Compound  Space group  Method  Result
HfZrFeRu  F-43m  r2SCAN meta-GGA  reflectivity (450 nm) 52 %; reflectivity (550 nm) 52 %; reflectivity (633 nm) 49 %; reflectivity (650 nm) 48 %
Sc8BiSb5  I-4, no. 82  r2SCAN meta-GGA  number of electrons in occupied 5s states per Sb atom 1.6; EF-referenced center of mass of the occupied Sb 5s partial DOS -10.06 eV; number of electrons in occupied 5p states per Sb atom 4.0; EF-referenced center of mass of the occupied Sb 5p partial DOS -3.29 eV
FePd3  P6_3/mmc, no. 194  r2SCAN meta-GGA  reflectivity (450 nm) 63 %; reflectivity (550 nm) 67 %; reflectivity (633 nm) 67 %; reflectivity (650 nm) 67 %
Y6Te5Se  C2/m, no. 12  r2SCAN+rVV10  calculated band gap 0.0 eV
C12H12Cl4Cu2N6  C2/c  r2SCAN+rVV10  average Bader volume per Cu atom 11.5 Å^3; average Bader volume per C atom 9.7 Å^3; average Bader volume per N atom 13.6 Å^3; average Bader volume per H atom 4.8 Å^3; average Bader volume per Cl atom 30.0 Å^3
CaLaMg2In2  P-3m1, no. 164  r2SCAN meta-GGA  number of electrons in occupied 5p states per In atom 3.2; EF-referenced center of mass of the occupied In 5p partial DOS -1.49 eV
NbV2W3  C2/m, no. 12  r2SCAN meta-GGA  spectral extent of optical hyperbolicity 0.00 eV; interband ε2 averaged over 800–2500 nm 38
Bi2CuO4  I4cm, no. 108  r2SCAN meta-GGA  effective mass of holes in the a–b plane 1.6 m_0; mh* (∥ c) 23 m_0